Simulation summary

crystal, symmetry, system, method, result
ordered BiSbSe1.5Te1.5, P2/m, "two-dimensional structure, 1 monolayer", r²SCAN+D3(BJ), ionization potential (IP) 5.51 eV
AlZn2SbO6, R3, -, SevenNet-l3i5+D3(BJ) (machine-learned potential), elastic constant C44 88.88 GPa; ν (Hill average) 0.289; aggregate compressional wave velocity VP 7.232 km s⁻¹; polycrystalline shear wave velocity 3.939 km s⁻¹; elastic Debye temperature θD 602.6 K